Simulation summary

crystal  symmetry  method  remark  result
Zr-Ru-Ir compound Zr4RuIr3  I4/mmm, no. 139  r2SCAN  -  electrons per atom (filled shells, Zr 4d) 2.9; band centre from the Fermi level (filled shells, Zr 4d) -3.34 eV; electrons per atom (filled shells, Ru 4d) 7.4; band centre from the Fermi level (filled shells, Ru 4d) -2.81 eV; electrons per atom (filled shells, Ir 5d) 8.0; band centre from the Fermi level (filled shells, Ir 5d) -3.49 eV
Li2MnPuSe4 (lithium manganese plutonium selenide)  P2/m, no. 10  r2SCAN  -  states at the Fermi level 0.37 per eV per atom
La3SnO6 (lanthanum tin oxide)  R-3, no. 148  r2SCAN  -  electrons per atom (filled shells, La 5d) 1.2; band centre from the valence band top (filled shells, La 5d) -3.23 eV; electrons per atom (filled shells, La 4f) 0.2; band centre from the valence band top (filled shells, La 4f) -2.50 eV; electrons per atom (filled shells, Sn 5s) 1.2; band centre from the valence band top (filled shells, Sn 5s) -4.98 eV
Ag3BO3  R-3c, no. 167  r2SCAN shifted to the HSE06 gap  -  refractive index at 589 nm (across c) 2.28; refractive index at 589 nm (along c) 2.15
C32H20Cl4F6N4NiS2  P-1, no. 2  r2SCAN+rVV10  -  volume 12 Å³ per atom
PdGe3Te4  Imm2, no. 44  r2SCAN+rVV10  -  states at the Fermi level 0.27 per eV per atom
ordered Rb0.25K0.25Na0.5Br  P2/m, no. 10  HSE06  -  computed least direct gap 5.43 eV; computed band gap with spin-orbit coupling 5.26 eV; computed least direct gap with spin-orbit coupling 5.26 eV
TlAg2SnCl8  P-1  r2SCAN+rVV10  -  states at the Fermi level 0.20 per eV per atom
CrBrF6  P2_1, no. 4  r2SCAN+rVV10  -  field gradient Vzz (Cr) 0.40 ×10²¹ V/m²; field gradient's asymmetry (Cr) 0.87; quadrupole coupling size (Cr) 1.46 MHz; highest NQR line (Cr) 0.818 MHz; field gradient Vzz (Br) -155 ×10²¹ V/m²; field gradient's asymmetry (Br) 0.11
HfIr3Al2  P4/mmm  r2SCAN  -  bulk modulus 243 GPa
ordered Mg0.5Zn0.5Al7  Amm2, no. 38  r2SCAN  -  reflectance (450 nm) 93 %; reflectance (550 nm) 93 %; reflectance (633 nm) 93 %; reflectance (650 nm) 93 %
La3Si2O  C2/c, no. 15  r2SCAN  -  computed band gap 0.0 eV
NiFe2(PO4)2  P2_1, no. 4  HSE06  -  sizes of the largest moments within atomic spheres (Fe) 3.50 μB; sizes of the largest moments within atomic spheres (Ni) 1.74 μB
Ca3Y3ScSe8 (calcium yttrium scandium selenide)  R-3m, no. 166  r2SCAN+rVV10  -  plasma frequency 3.15 eV; rms Fermi velocity 5.93 ×10⁵ m/s; resistivity times mean free path 29.8 ×10⁻¹⁶ Ω m²; lowest plasma frequency 2.89 eV; highest plasma frequency 3.28 eV; resistivity times mean free path along best axis 28.5 ×10⁻¹⁶ Ω m²
Tl3TbY2Te6 (thallium terbium yttrium telluride)  C2/m, no. 12  r2SCAN+rVV10  4f levels left out  energy above hull 0.0 meV/atom; density 6.96 g/cm³; formation energy with spin-orbit coupling -1.207 eV/atom
Ni4ZnN (nickel zinc nitride)  C2/c, no. 15  r2SCAN  -  mean Bader basin volume (Ni) 10.8 Å³; mean Bader basin volume (Zn) 11.5 Å³; mean Bader basin volume (N) 7.5 Å³
Ta4CuGe (tantalum copper germanide)  I422, no. 97  r2SCAN  -  electrons per atom (filled shells, Ge 4p) 3.1; band centre from the Fermi level (filled shells, Ge 4p) -4.26 eV
ScZnGaAl  Pmmm  r2SCAN  -  elastic constant (C11) 178 GPa; elastic constant (C12) 51.3 GPa; elastic constant (C13) 47.6 GPa; elastic constant (C22) 182 GPa; elastic constant (C23) 41.8 GPa; elastic constant (C33) 178 GPa
RbAg2AsS4  I222  r2SCAN+rVV10  -  electron density of states mass 0.59 m_e; effective density of conduction states at 300 K 1.1e+19 per cm³; distance to the next conduction band 1.61 eV; hole mass 0.50 m_e; hole density of states mass 0.50 m_e; effective density of valence states at 300 K 8.9e+18 per cm³
MgTiNi2Sb2 (magnesium titanium nickel antimonide)  I-42d, no. 122  r2SCAN  -  electrons per atom (filled shells, Sb 5p) 4.1; band centre from the valence band top (filled shells, Sb 5p) -3.77 eV
Nb6MnIn  Pm-3  r2SCAN  -  absorption of a small sphere in water (400 to 700 nm) 13 μm²/μm³; absorption of a small sphere in water (700 to 1350 nm) 3.1 μm²/μm³
TlPb2AcBr8 (thallium lead actinium bromide)  P2/m, no. 10  r2SCAN+rVV10  -  energy above hull 107 meV/atom; cohesive energy 3.41 eV/atom; density 5.37 g/cm³; formation energy with spin-orbit coupling -1.328 eV/atom
Bi3In4S10  P-1  r2SCAN  -  volume 24 Å³ per atom
Zr3NbV8  R3m  r2SCAN  -  mean Bader basin volume (Zr) 16.2 Å³; mean Bader basin volume (Nb) 19.1 Å³; mean Bader basin volume (V) 16.3 Å³